First-principles data

When one impact of a neutral 25 eV Xe atom on reconstructed a-SiO2 surface with F (normal incidence, aimed 0.1 Å from the highest Si atom, on a line passing 0.89 Å from an F 0.8 Å above the top and 0.10 Å from an Si 0.4 Å below the top, slab at 0 K, at the moment of greatest force on the projectile) is calculated with RPBE on r²SCAN geometries (remark: not checked against measurements; one trajectory, not a mean; a learned potential made the glass), the potential energy referenced to the undisturbed surface and a distant projectile is 11.06 eV.